First-principles data

The band of the antisymmetric Si-O stretch of O bonded to two Si (one mode per cell) at the reacting site before the step O-SiMe3* + [AlMe2(OiPr)]2 → O-Al2Me3(OiPr)2* + SiMe4 (earlier: SiMe3(NMe2) binds at O-H and loses NMe2 as HNMe2) on (101) surface of α-cristobalite SiO2 with 4.9 Q³ silanols/nm² (1.6 nm² surface cell) was studied in r2SCAN+rVV10 (remark: not checked against measurements), where its infrared band strength per cell for out-of-plane polarisation equals 350 km/mol.